Computed values

Formula, Space group, Case, Theory, Remark, Specific surface energy [J m-2]
ScSi3 (scandium silicide), No. 63, (1 0 1) surface plane, r2SCAN meta-GGA, -, 1.30
Cu2PdTe6 (copper palladium telluride), No. 162, (2-1-12) surface plane, r²SCAN+rVV10, perhaps lowered by a distortion, 0.42
(0 0 1)-oriented Ag8 Cd4 Ge3 Pd1 Se4 Te12 surface, No. 8, -, r²SCAN+rVV10, -, 0.38
(3 1 1)-oriented intermetallic Ta2NbRh3 surface, No. 51, -, r2SCAN meta-GGA, perhaps lowered by a distortion, 2.37